DFT results

[DFT-PBEsol] MnCoBiSb3 [Pm] (remark: doubtful: it includes the strain energy of another functional's geometry): ΔH_mix relative to MnCoSb₄ (P2/m) and MnCoBi₄ (P2/m) = 2.895 meV/atom
[DFT-PBEsol] MnCoBi₃Sb [Pm] (remark: doubtful: it includes the strain energy of another functional's geometry): ΔH_mix relative to MnCoSb₄ (P2/m) and MnCoBi₄ (P2/m) = 8.254 meV/atom